Calculated properties

## Ba3Hf2O7 (I4/mmm, #139), +1.5% biaxial strain in the (100) plane, other dimensions held
GW (G₀W₀@r²SCAN) results
calculated VBM–CBM gap: 5.0 eV

## Li3AuSe2 (R-3c, #167)
PBEsol+D3(BJ) results
calculated VBM–CBM gap: 2.1 eV

## SrMgZnGa2 (I-4m2, #119), +0.75% biaxial strain in the (110) plane
hybrid DFT (HSE06) results
calculated VBM–CBM gap: 0.0 eV

## Cu2OSe (Cc)
r²SCAN+rVV10 results
remark: doubtful: a missing or small moment may come from starting with too little spin, or none
calculated VBM–CBM gap: 0.0 eV

## Hf2SnS3Se3 (P3m1, #156), +3% biaxial strain in the (0001) plane, other dimensions held
B3LYP+SOC results
calculated VBM–CBM gap: 1.3 eV

## ZrNbWN3 (P-3m1, #164)
hybrid DFT (HSE06) results
calculated VBM–CBM gap: 0.0 eV

## Pd5ZnSe (P4/mmm, #123)
DFT (LDA) results
calculated VBM–CBM gap: 0.0 eV

## Be2Si2P3As (C2)
mTASK results
calculated VBM–CBM gap: 1.9 eV